Calculated properties

Formula & Space group & System & Method & Remark & Step dipole moment per period (positive if it lowers the work function) [D] \\
\hline
cobalt disilicide & - & loosely packed step along the [11$\bar{2}$] direction on the (111) facet, cubic fluorite, unreconstructed, terrace termination: full Si-Co-Si layer, step height: one layer, vicinal plane: (597), terrace width: 13.2 Å, edge: lowest in PBEsol energy at midpoint μ, least coordinated edge atom: Si (CN 5), Si excess over bulk and terraces: 1 per period & RPBE on rescaled PBEsol geometries & rough, as it depends on the slab's thickness; such dipoles came out smaller than the few measured ones & 0.249 \\
Rh & Fm-3m & step along [001] on the (110) surface, unreconstructed, one layer high, from the vicinal (650) surface with terraces 14.7 Å wide & PBEsol & rough, as it depends on the slab's thickness; such dipoles came out smaller than the few measured ones & 0.018 \\
TiN & Fm-3m & open step along [11-2] on the Ti-ended (111) surface, unreconstructed, one layer high, from the vicinal (7 11 9) surface with terraces 13.4 Å wide, second lowest-energy edge termination in PBEsol at midway chemical potentials, whose least coordinated atom is Ti with 2 neighbours, stoichiometric & LDA on rescaled PBEsol geometries & such dipoles came out smaller than the few measured ones & 0.985 \\
Ni & Fm-3m & open step along [11-2] on the (111) surface, unreconstructed, one layer high, from the vicinal (465) surface with terraces 12.2 Å wide & PBEsol & such dipoles came out smaller than the few measured ones & 0.325 \\
platinum & Fm$\bar{3}$m & step running along the [011] direction on the (100) facet, non-reconstructed (11 $\bar{1}$ 1) vicinal slab, 1 ML step height, 15.2 Å terrace width & r2SCAN+rVV10 on rescaled PBEsol geometries & rough, as it depends on the slab's thickness; such dipoles came out smaller than the few measured ones & 0.066 \\
W & Im-3m & step along [0-11] (that of faces tilted towards (100)) on the (211) surface, unreconstructed, one layer high, from the vicinal (411) surface with terraces 4.6 Å wide & LDA on rescaled PBEsol geometries & such dipoles came out smaller than the few measured ones & 0.151 \\